Calculated properties

SnPt₃S₂Se₆ (Pm, monoclinic), 2D sheet, 1 monolayer by DFT-LDA → calculated E_gap 0.86 eV
Mo₂GeSi₃ (P4mm, tetragonal), (110) surface plane, film 9.1 angstroms in thickness by rev-vdW-DF2 → DOS near EF (about ±0.2 eV) 0.485 states/eV per atom
In₃Ga₂P₄Sb (Cm, monoclinic) by r2SCAN meta-GGA → electron effective mass m* 0.07 m0
Pt₃Cu₄ (C2/m, monoclinic) by MGGAC → DOS near EF (about ±0.2 eV) 0.465 states/eV per atom